Computed values

At the r²SCAN shifted to the HSE06 gap level, BaCeW$_{2}$N$_{6}$ (Amm2, #38) shows a calculated optical absorption onset relative to E$_{g}$ of 0.43 eV, an energy at which direct absorption first reaches 10 per micrometre of 1.58 eV, an α at 589 nm (direct transitions only) of 29 per μm and a η$_{max}$ of an ideal 0.5 μm thick solar cell (direct transitions only) of 16.6 %.
At the r2SCAN level, Zr$_{3}$Ta (Pmmn, #59) shows an unscreened Drude plasma energy of 3.99 eV, a minimum unscreened plasma energy over polarizations of 3.90 eV, a lowest-energy plasmon of 17.34 eV, a plasmonic quality factor −ε$_{1}$/ε$_{2}$ at 633 nm of 0.21, a solar absorptance α$_{s}$ (opaque) of 37 % and a VLT (10 nm film) of 25 %.
At the r2SCAN level, ScZr$_{4}$Zn$_{5}$ (P4/mmm, #123) shows a calculated band-gap energy of 0.0 eV.
According to r2SCAN, CoRh$_{4}$Pt$_{5}$ (Pmmm, #47) has a mean atoms-in-molecules (AIM) charge on Co of 0.64 e, a mean atoms-in-molecules (AIM) charge on Rh of 0.18 e and a mean atoms-in-molecules (AIM) charge on Pt of -0.27 e.